bare anatase TiO2(101), surface Ti atom (bonded to 5 O, and to F of the adsorbate; 0.6 Å below the adsorbate-free surface's top heavy atom) beside reacted ClF3 (split into ClF2 (on O) and F (on Ti)), coverage 0.86 per nm²
functional: PBEsol ΔSCF on r2SCAN+rVV10 geometries
remark: its lab check passed, but had no case like this; its calibration, in a metal, may not carry over; other products may be lower; less sure, as electrons probably drifted into a level that the hole pulls down; less sure for a transition metal in a compound
Ti 2p3/2 core ionization energy (relative to the vacuum level of the surface with no adsorbate, calibrated using one experimental peak): 463.28 eV